Computed values

Compound & Symmetry & Theory & Remark & ΔH$_{mix}$ relative to RuSe$_2$ (Pa$\bar{3}$) and IrSe$_2$ (Pa$\bar{3}$) [meV atom⁻¹] \\
\hline
IrRu$_3$Se$_8$ & R$\bar{3}$ & SCAN & doubtful: it includes the strain energy of another functional's geometry & -5.679 \\